Computed values

Task: estimate the r2SCAN meta-GGA result for arsenopyrite-type FeAsTe.
Answer: max. Γ phonon freq. (computed cell) 324.3 cm⁻¹